Computed values

At the r2SCAN level, BaOsGa3 [Pm-3m] shows an interband contribution to ε_2 at 0.5 eV of 1.8, an interband contribution to ε_2 at 0.75 eV of 5.6, an interband contribution to ε_2 at 1 eV of 9.0, an interband contribution to ε_2 at 1.25 eV of 9.2, an interband contribution to ε_2 at 1.5 eV of 6.7 and an interband contribution to ε_2 at 2 eV of 7.4.